orthorhombic Ga2IrSr (Pmmn); DFT (r2SCAN); permittivity at 633 nm (ε1) -2.5; permittivity at 633 nm (ε2) 12
orthorhombic MnPt2Ta (Pmmm); DFT (r2SCAN); formation energy -0.7 eV per atom
NbO-type MoN; DFT (r2SCAN); states at the Fermi level per eV per atom of its element (Mo 4d) 0.66; states at the Fermi level per eV per atom of its element (N 2p) 0.064
tetragonal AuSe4Y5 (I4/m); DFT (r2SCAN); nearest neighbours (Y–Au) 2.85 Å; nearest neighbours (Y–Se) 2.89 Å
YbPtIn (P-62m); DFT (r2SCAN); mean Bader basin volume (Yb) 16.0 Å³; mean Bader basin volume (Pt) 27.8 Å³; mean Bader basin volume (In) 21.1 Å³
orthorhombic BrGaTe (Cmc21); r2SCAN+rVV10; gap slope with pressure -25.8 meV/GPa; computed gap slope with log volume 0.46 eV; computed least direct gap slope with log volume -0.80 eV; hydrostatic bulk modulus 18.0 GPa
orthorhombic Ga4Ir4Mg3 (Immm); DFT (r2SCAN); states at Fermi level with spin-orbit coupling 0.36 per eV per atom
orthorhombic LaMn5Si3 (Cmcm); DFT (r2SCAN); largest spin moment within a sphere 3.31 μB; best other order less best altermagnet -6.6 meV per magnetic atom
tetragonal CdMgP4Si2 (I-4); DFT (r2SCAN); electron density of states mass 0.41 m_e; effective density of conduction states at 300 K 6.6e+18 per cm³; distance to the next conduction band 0.75 eV; hole mass 0.64 m_e; hole density of states mass 0.70 m_e; effective density of valence states at 300 K 1.5e+19 per cm³
tetragonal BiBr2O2Sm (P4mm); r2SCAN+rVV10 shifted to the HSE06 gap; refractive index at 589 nm (across c) 2.40; refractive index at 589 nm (along c) 2.27
tetragonal CrF6Sr2 (P42/mnm); r2SCAN+U; electron effective mass 1.30 electron masses
orthorhombic Al16La2Pt9 (Immm); DFT (r2SCAN); reflectance (450 nm) 45 %; reflectance (550 nm) 50 %; reflectance (633 nm) 53 %; reflectance (650 nm) 53 %